First-principles data

r2SCAN+rVV10 predicts that initially bare Si(111), with adatoms and rest atoms (2×2), after adsorbing 5.2 I per nm² (1.53 nm² cell) (remark: a rebuilt layer, which a real surface needn't reach) has a mean Bader charge of added I bonded to 1 Si of -0.50 e and a mean I-Si bond length for added I bonded to 1 Si of 2.486 Å.